Calculated properties

With r2SCAN, we obtain for a Cd_Al center in a sheet of aluminium chloride (on 1 of 8 sublattice sites) (remark: doubtful: it includes the strain energy of another functional's geometry) a substitution energy of 4.20 eV. Calculations on an I_Te center in a sheet of TiPtSe3Te (on 1 of 6 sublattice sites) with r2SCAN (remark: doubtful: it includes the strain energy of another functional's geometry) yield a substitution energy of -0.03 eV. With SevenNet-0 (machine-learned potential), we obtain for Bi substituting for Pb in Au2PbP2 (space group Cmcm) (1 in 6) a substitution energy of 0.21 eV. Calculations on a Bi_Te center (site 2 of 3) in Pt4Te7S (space group P3, No. 143) (on 1 of 21 sublattice sites) with rVV10 yield a substitution energy of -0.07 eV. Calculations on a Mn_Li center (site 1 of 2) in Li2TaNbO6 (space group R3, No. 146) (on 1 of 8 sublattice sites) with PBE yield a substitution energy of 2.99 eV. Calculations on a Zn_Ni center in Pt3NiAl4 (space group R3, No. 146) (on 1 of 4 sublattice sites) with r2SCAN yield a substitution energy of 0.77 eV. With LDA, we obtain for an I_Se center (site 1 of 3) in InGa3Se3S (space group P3m1, No. 156) (on 1 of 12 sublattice sites) (remark: doubtful: it includes the strain energy of another functional's geometry) a substitution energy of 0.93 eV. With PBE, we obtain for a Se_N center in disilicon dinitride oxide (space group Cmc21, No. 36) (on 1 of 12 sublattice sites) (remark: doubtful) a substitution energy of 5.79 eV. With LDA, we obtain for Si substituting for Al in LaYAl2O6 (space group R32) (1 in 8) (remark: doubtful: it includes the strain energy of another functional's geometry) a substitution energy of 3.45 eV. Calculations on a Cd_In center (site 1 of 3) in In3AlO6 (space group R3, No. 146) (on 1 of 12 sublattice sites) with PET-OMat-S+D3(BJ) (machine-learned potential) yield a substitution energy of 2.05 eV. With SCAN, we obtain for a Ti_Mg center in C15 MgZn2 (space group Fd-3m, No. 227) (on 1 of 8 sublattice sites) (remark: doubtful: it includes the strain energy of another functional's geometry) a substitution energy of -0.16 eV. With PBEsol, we obtain for a Ge_As center (site 6 of 6) in In3Ga2AlAs6 (space group P3m1, No. 156) (on 1 of 18 sublattice sites) (remark: doubtful) a substitution energy of 1.35 eV. Calculations on a Sb_Ti center in hafnium titanate (space group Pmn21, No. 31) (on 1 of 4 sublattice sites) with PBEsol (remark: doubtful) yield a substitution energy of 6.45 eV. Calculations on a Cl_S center (next to 2 Pt and 1 Sn) in Sn2PtS2Se4 (space group Cm, No. 8) (on 1 of 6 sublattice sites) with PBE+D3(BJ) yield a substitution energy of 0.18 eV. Calculations on a Cd_Al center (next to 2 Ir and 6 Rh) in IrRh2Al3 (space group C2/m, No. 12) (on 1 of 12 sublattice sites) with LDA (remark: doubtful) yield a substitution energy of 2.17 eV. Calculations on N substituting for O (4-fold site) in InAlO3 (space group P63/mmc) (1 in 18) with PBE+D3(BJ) (remark: doubtful: it includes the strain energy of another functional's geometry) yield a substitution energy of 5.06 eV. With PET-OMat-S+D3(BJ) (machine-learned potential), we obtain for a Sn_As center (site 1 of 2) in Al3As2Sb (space group P3m1, No. 156) (on 1 of 8 sublattice sites) a substitution energy of 1.83 eV. With PET-OMAD-S (machine-learned potential), we obtain for an As_P center in cementite-type Pd3P (on 1 of 8 sublattice sites) a substitution energy of 0.83 eV. With r2SCAN, we obtain for a Bi_Sn center in CFTS (space group Fmm2, No. 42) (on 1 of 4 sublattice sites) (remark: doubtful: it includes the strain energy of another functional's geometry) a substitution energy of 1.03 eV. Calculations on Nb substituting for Ti in TiMo7 (space group Cmmm) (1 in 4) with PBEsol yield a substitution energy of 0.32 eV. With r2SCAN, we obtain for a Ga_Mg center in ilmenite-type magnesium metastannate (space group R-3, No. 148) (on 1 of 8 sublattice sites) (remark: doubtful: it includes the strain energy of another functional's geometry) a substitution energy of 3.88 eV. With PET-OMat-S+D3(BJ) (machine-learned potential), we obtain for an As_Se center (next to 3 Sb) in BiSbSe2Br2 (space group P21/m, No. 11) (on 1 of 8 sublattice sites) a substitution energy of 1.07 eV. Calculations on Bi substituting for As in Nb2CAs MAX phase (space group P63/mmc) (1 in 8) with MACE-MPA-0 (machine-learned potential) yield a substitution energy of 1.93 eV. With LAK, we obtain for a Pb_Ta center in hexagonal tantalum diboride (on 1 of 8 sublattice sites) (remark: doubtful: it includes the strain energy of another functional's geometry) a substitution energy of 8.58 eV.